Computed values

| Formula | Space group | Functional | Bulk modulus B [GPa] |
|---|---|---|---|
| Ce4Pt3Au | Pmm2, No. 25 | PET-OMat-S (machine-learned potential) | 85 |